With r2SCAN, we obtain for triclinic InFeF6 [P-1] (ε = -1.5% along [11-20], all other strain components zero) a magnetic moment per atom of 0.00 μB per atom.
Calculations on tetragonal Co2NiAl [P4/mmm] (uniaxial strain ε = -3% along [110]) with r2SCAN+SOC yield a magnetic moment per atom of 0.78 μB per atom.
With LDA, we obtain for ScTiAu2 [Pmma] a magnetic moment per atom of 0.00 μB per atom.
With HSE06, we obtain for rhombohedral RbIrF6 [R-3m] (fixed KIrF6 cell) a magnetic moment per atom of 0.25 μB per atom.
Calculations on orthorhombic Rh2Ni3 [Immm] with HSE03 (remark: doubtful: the cell isn't fully relaxed) yield a magnetic moment per atom of 0.98 μB per atom.
Calculations on Fe3Pt6Mn2Ni [C2/m] with PBEsol (remark: not the ground state) yield a magnetic moment per atom of 1.54 μB per atom.
Calculations on tetragonal SrRuO3 [I4/mcm] (-0.5% (110) biaxial strain) with PBEsol yield a magnetic moment per atom of 0.32 μB per atom. Experimentally, unstrained SrRuO3 (orthorhombic) has a saturation moment per atom of 0.28 μB (low temperature).
With AM05, we obtain for Ni5AuAg2 [Fmm2] a magnetic moment per atom of 0.24 μB per atom.
With GAM, we obtain for Ni2PdO4 [Cmmm] (remark: not the ground state) a magnetic moment per atom of 0.56 μB per atom.
Calculations on orthorhombic Eu2Fe4AsP3 [Amm2] (fixed Eu2Pd4AsP3 cell) with PBEsol yield a magnetic moment per atom of 1.38 μB per atom.
With LDA, we obtain for tetragonal Y3Fe2Cd [P4/mmm] a magnetic moment per atom of 0.25 μB per atom.
Calculations on hexagonal CrSnO2 [P63/mmc] (+1.5% (11-20) biaxial strain) with r2SCAN+rVV10 yield a magnetic moment per atom of 0.74 μB per atom.
With rVV10, we obtain for tetragonal MnZnS2 [P-4m2] a magnetic moment per atom of 0.00 μB per atom.
Calculations on monoclinic Fe2As2O7 [C2/m] (fixed Fe2P2O7 cell) with HSE06 yield a magnetic moment per atom of 0.73 μB per atom.
With HISS, we obtain for Cu4Fe2SiGeS8 [Pm] a magnetic moment per atom of 0.50 μB per atom.
Calculations on 1T-VSe2 (+0.8% (0001) biaxial strain) with PBEsol yield a magnetic moment per atom of 0.24 μB per atom.
Calculations on trigonal CrTiSiC3 [P3m1] with r2SCAN+SOC yield a magnetic moment per atom of 0.33 μB per atom.
Calculations on Fe2CoMn2Ni [P4mm] with r2SCAN yield a magnetic moment per atom of 2.60 μB per atom.
Calculations on CsCl-type CoSi [Pm-3m] with PBEsol+SOC yield a magnetic moment per atom of 0.26 μB per atom.
Calculations on tetragonal FeMn4 [I4/m] (at a pressure of 12 GPa) with HISS yield a magnetic moment per atom of 0.00 μB per atom.
Calculations on TiMnAlGa [I4/mmm] with LDA yield a magnetic moment per atom of 0.63 μB per atom.
Calculations on orthorhombic Ti3Zn2Cd [Cmmm] with r2SCAN yield a magnetic moment per atom of 0.49 μB per atom.
Calculations on CoB [P63/mmc] (on the lattice of IrB) with MS-PBEl (remark: doubtful) yield a magnetic moment per atom of 0.00 μB per atom.
With PBEsol+SOC, we obtain for rhombohedral CaNi4O8 [R-3m] a magnetic moment per atom of 0.14 μB per atom.